Zr2MoO4(PO4)2 (Pbcn); r2SCAN; ΔH$_{f}$ -2.86 eV atom⁻¹
SrCu2F11 (I4/mcm); r2SCAN; ΔH$_{f}$ -1.76 eV atom⁻¹